{"formula": "Pb3Si5", "sg": "Cm, no. 8", "xc": "PBEsol", "volume [Å³/atom]": 24.5}